Computed values

We ran HISS on the tantalum titanium tin selenide TaTi₂Sn₂Se₁₀ (space group P3m1) and found that its density of states within about 0.4 eV of the Fermi level is 0.202 states/eV per atom.
We ran DFT-PBEsol on the neutral Ag vacancy (V_Ag) (6-fold site) in Sr-Ag-In compound Sr₃Ag₈In₃ (space group C2/m) (28 atoms per supercell) and found that its density of states within about 0.4 eV of the Fermi level is 0.457 states/eV per atom.